Simulation summary

| crystal | symmetry | theory | volume [Å3/atom] |
|---|---|---|---|
| LiAl(SO4)2 | P3 | r2SCAN meta-GGA | 16 |
| rubidium thallium gadolinium oxide Rb3Tl2Gd3O8 | R3m | DFT (PBE) | 18 |
| zirconium iron antimonide Zr8Fe3Sb | P422 | DFT (PBE) | 20 |
| (HClO)(Cl2O) | P2_1 | r2SCAN+D4 | 22 |